DFT results

r²SCAN+rVV10 run on L21 NbRu2Al finished: calculated band gap = 0.00 eV
MACE-MPA-0 (machine-learned potential) run on tetragonal ScPt5Si (#123) finished: shear modulus (Hill average) = 75.99 GPa, Young's modulus (Hill average) = 202.1 GPa, elastic constant C11 = 275.2 GPa, elastic constant C12 = 174.4 GPa, elastic constant C13 = 143.3 GPa, elastic constant C33 = 310.8 GPa
OFR2 run on cubic TiNi2Pb (#225), at the lattice parameters of TiNi2Sn finished: net moment = 0.00 μB per atom
vdW-DF3-opt1 run on orthorhombic ordered Mo0.4W0.6C (#38) (remark: doubtful: it includes the strain energy of another functional's geometry) finished: energy of formation = -0.24 eV per atom